Calculations on Au on Hf's site in monoclinic HfO2 in P21/c (charge +1, atom: Au with 6 O at 1.97 to 2.11 Å, part of the defect) with r²SCAN yield a Bader charge of Au (ground state) of 1.62 e.